With rev-vdW-DF2, we obtain for rhombohedral BiAlO₃ (+4.5% shear strain between [1-100] and [11-20]) a calculated direct band gap of 2.856 eV.
Calculations on IrAuSn₄ in P4/mmm with DFT-LDA yield an E_form of -0.15 eV/atom.
Calculations on calcium titanium oxide (CaTiO₃) in R3c with r2SCAN meta-GGA yield a density of 3.982 g/cm3, a mean NN distance of 1.970 Å, an a of 5.422 Å, a c-axis length of 13.36 Å and a mean bond length between the Ca site and its 6 nearest neighbours of 2.429 Å. As measured, CaTiO3 (Pnma) has a density of 3.98 g/cm³ (298 K).
With SevenNet-l3i5 (machine-learned potential), we obtain for TiGeO₄ in I-4m2 (-1.2% biaxial strain in the (110) plane) an energy relative to the unstrained structure of 2.344 meV atom⁻¹ and a mean in-plane stress σ_∥ (positive = tensile) of -2.784 GPa.
Calculations on HfAg2 in P6/mmm with PET-OMat-S (machine-learned potential) yield a K_0 of 103 GPa.
Calculations on Ta₄Mo₃ in R-3m with r2SCAN meta-GGA yield a density of 14.25 g/cm3, a mean NN distance of 2.742 Å, an a of 4.548 Å, a c-axis length of 19.73 Å and a mean bond length between the Ta site and its 14 nearest neighbours of 2.984 Å.
Calculations on BaCoSiO₆ in P312 (on the lattice of BaIrSiO6) with r2SCAN meta-GGA yield a magnetic moment of 0.33 μ_B/atom.
With DFT (PBEsol), we obtain for V2Mo in P-3m1 a K_0 of 224 GPa.
Calculations on rhenium nitride tetrachloride (ReNCl₄) in I4 (at 4 GPa) with r²SCAN+rVV10 yield a (V − V_0)/V_0 of -13.19 %.
Calculations on CaHf2Pt2 in I4/mmm with HSE06 hybrid DFT yield an average DOS within approximately ±0.2 eV of the Fermi level of 0.332 states/eV per atom, a G_H of 42.51 GPa, a Young's modulus E in the Hill approximation of 113.7 GPa, an elastic stiffness c11 of 190.9 GPa, an elastic stiffness c12 of 79.61 GPa and an elastic stiffness c13 of 91.05 GPa.
With MACE-MPA-0 (machine-learned potential), we obtain for magnesium tantalate (MgTa₂O₆) in Imm2 a G_H of 88.90 GPa, a Young's modulus E in the Hill approximation of 226.3 GPa, a ν_VRH of 0.273, a longitudinal wave speed c_L in a polycrystal of 6.315 km s⁻¹, a shear sound speed (polycrystalline) of 3.530 km s⁻¹ and a θ_D from elastic constants of 504.5 K.
With DFT (PBEsol), we obtain for V₅Ir in Cmmm an E_form of -0.31 eV/atom.